Computed values

PBEsol gives neutral Nb_Zr (site 1 of 2) in HfZr2NbN4 (I-4m2, tetragonal) (32-atom cell, from the pure elements) (remark: doubtful) a formation energy of 1.41 eV.
PBEsol predicts that Mo_Ge in GeSe2 (I-42d, tetragonal) (1 in 10) (remark: doubtful) has a calculated widest gap near the Fermi level of 0.511 eV. Measurements on undoped GeSe2 (amorphous) find an optical gap of 2.18 eV (298 K, Tauc gap).
optB88-vdW predicts that neutral v_Mg in MgSe2 (Pnnm, orthorhombic) (24-atom cell, Se-rich) (remark: doubtful: it includes the strain energy of another functional's geometry) has a formation energy of 1.52 eV.
PBEsol predicts that Fe_Co in YCoGa5 (P4/mmm, tetragonal) (1 in 4) has a density of states within about 0.4 eV of the Fermi level of 0.334 states/eV per atom.
PBEsol predicts that Hf_Zr in L21 ZrCo2Al (1 in 8) has a density of states within about 0.4 eV of the Fermi level of 0.597 states/eV per atom, a spin polarisation near the Fermi level of 31.17 %, a net spin moment of the cell of 7.734 μB and a largest spin moment on one atom of 0.559 μB.
r2SCAN predicts that neutral N_i in Ba5TaN4F2 (Amm2, orthorhombic) (36-atom cell, from the pure elements) has a formation energy of -2.90 eV.
HSE06 gives CuBiO2 (C2/m) a formation energy of -0.84 eV per atom.
WC predicts that the (110) surface of NiBiO4 (I41md) (4.7 Å film) has an electron affinity of 6.30 eV.
HSE06 gives Hg_Ga in Ca3Ag3Ga (P-1, triclinic) (1 in 4) a density of states within about 0.4 eV of the Fermi level of 0.477 states/eV per atom.
vdW-DF3-opt1 predicts that Pd2GeSi (P4mm) has a density of states within about 0.4 eV of the Fermi level of 0.277 states/eV per atom.
r2SCAN+D3(BJ)-ATM gives a (101) slab of Sc3Cu2 (P4/mmm, tetragonal) (12.6 Å film) a work function of 3.64 eV.
PBEsol gives Na_Sr in ordered Sr0.5Ca0.5Ga2 (F-43m, cubic) (25% Na) a density of states within about 0.4 eV of the Fermi level of 0.447 states/eV per atom.
PBEsol+D3(BJ) gives AgCu2 (I4/mmm, tetragonal) a density of states within about 0.4 eV of the Fermi level of 0.289 states/eV per atom.
LDA gives ordered BaSn0.5Ge0.5O3 (P21, monoclinic) a calculated band gap of 2.59 eV.
optB88-vdW predicts that neutral v_Ga (site 2 of 3) in ordered In0.2Ga0.6Al0.2Sb (Cm, monoclinic) (30-atom cell) (remark: doubtful: the moment doesn't fit the electron count, so bands are partly filled on this k-mesh) has a net spin moment of the cell of 0.559 μB and a largest spin moment on one atom of 0.110 μB.
optB86b-vdW gives Hf substituting for Nb in Nb4Mo5 (I4/mmm) (1 in 12) a density of states within about 0.4 eV of the Fermi level of 0.646 states/eV per atom.
MACE-MPA-0 (machine-learned potential) gives a neutral Cu vacancy (6-fold site) in YCu7O12 (Im-3) (40-atom cell, from the pure elements) a formation energy of 3.22 eV.
MACE-MPA-0 (machine-learned potential) gives a neutral Au vacancy (site 1 of 4) in Pd3Au8 (C2/m) (33-atom cell, Au-rich) a formation energy of 0.89 eV.
r2SCAN gives K2AuBr5 (C2/m, monoclinic) a formation energy of -1.22 eV per atom.
HSE03 gives O_P (site 5 of 5) in ordered Ga0.625Al0.375P0.625As0.375 (Pm, monoclinic) (1 in 10) a calculated gap between filled and empty levels of 0.200 eV, a net spin moment of the cell of 1 μB and a largest spin moment on one atom of 0.324 μB.
PBEsol predicts that Ta_Yb in YbHg2 (P6/mmm, hexagonal) (1 in 12) (remark: doubtful: the average over energy may be far from the value at the Fermi level itself, and can even change the other way) has a density of states within about 0.4 eV of the Fermi level of 3.565 states/eV per atom.
r2SCAN+rVV10 gives Cd substituting for Ag in CsAgTeS3 (P21/c) (1 in 4) a substitution energy of -0.15 eV.
HSE06 predicts that a (110) slab of Ta4Nb2C5 (C2/m, monoclinic) (13.5 Å film) has a density of states within about 0.2 eV of the Fermi level of 0.323 states/eV per atom.
r2SCAN+D3(BJ) gives neutral v_Ga (next to 1 In and 3 Se) in ordered In0.5Ga0.5Se0.5Te0.5 (R3m, rhombohedral) (32-atom cell, from the pure elements) a formation energy of 2.31 eV.
HSEsol gives a (10-10) slab of SnHgS2 (P-3m1, trigonal) (12.6 Å film) a calculated smallest direct gap of 1.034 eV.
MACE-MPA-0 (machine-learned potential) predicts that a neutral Ru vacancy (site 2 of 8) in W3MoRu12 (Pmm2) (32-atom cell, from the pure elements) has a formation energy of 2.87 eV.
PBEsol predicts that the (100) surface of In3Ga2P5 (I-4m2) (8.0 Å film) has an electron affinity of 4.08 eV.
PBEsol gives a (100) slab of Rb4OBr2 (I4/mmm, tetragonal) (8.1 Å film) an electron affinity of 1.77 eV.
r2SCAN+rVV10 predicts that N_S in MoSTe (P63mc, hexagonal) (1 in 8) (remark: doubtful: the moment doesn't fit the electron count, so bands are partly filled on this k-mesh) has a net spin moment of the cell of 0.556 μB and a largest spin moment on one atom of 0.137 μB.
optB86b-vdW gives a neutral O interstitial in Mg2WRh3 (P4/mmm) (24-atom cell) a density of states within about 0.4 eV of the Fermi level of 0.623 states/eV per atom.
PBEsol predicts that a slab cut parallel to the (10-10) plane of Hf2AlB6 (about 9 Å thick ({11-20} on the underlying hexagonal axes)) has a density of states within about 0.2 eV of the Fermi level of 0.367 states/eV per atom.
HSE12 predicts that neutral v_Rh (10-fold site) in Rh5In7 (I4mm, tetragonal) (36-atom cell) has a density of states within about 0.4 eV of the Fermi level of 0.387 states/eV per atom.